Simulation summary

Formula & Case & Method & Remark & Core-electron binding energy shift ΔCEBE of O 1s from the O mean in the defect-free film [eV] \\
\hline
InGaZnO$_{4}$ in a low-density amorphous state at 5.53 g/cm³ & O atom (of a hydroxyl; neighbours In at 2.10 Å (which has 5 O), In at 2.10 Å (6 O); H at 0.990 Å; 0.99 Å from the defect) at interstitial H (charge +1; as a hydroxyl; nearest metals Ga at 2.5 Å, In at 2.7 Å, In at 2.7 Å, In at 2.8 Å and Zn at 3.1 Å) & LAK ΔSCF on r²SCAN geometries & a learned potential made the glass; without the cell's charged background, about 0.2 eV higher per unit of positive charge & 1.00 \\